Simulation summary

[DFT-PBE] InGaAlP3 (space group P3m1), Ge substituting for In, 1 in 4: substitutional energy = 1.0 eV